The (100) surface of YbAg2Si2 in I4/mmm (8.3 Å film) was studied in GGA-PBEsol, where its surface energy equals 1.35 J/m². Within PET-MAD-S 1.6 (machine-learned potential), a (11-20) slab of LiLuTe2 (lithium lutetium telluride) in P-3m1, trigonal (8.4 Å thick film) is found to have a surface energy of 0.58 J/m². Within HSE06 hybrid DFT, a (110) slab of RhSn4 intermetallic in Ccce, orthorhombic (11.1 Å thick film) (remark: doubtful: it includes the strain energy of another functional's geometry) is found to have a surface energy of 0.74 J/m². A (110) slab of BaInTaO5 (barium indium tantalum oxide) in C2/c, monoclinic (11.0 Å thick film) was studied in HSE12s (remark: doubtful: it includes the strain energy of another functional's geometry), where its surface energy equals 0.80 J/m².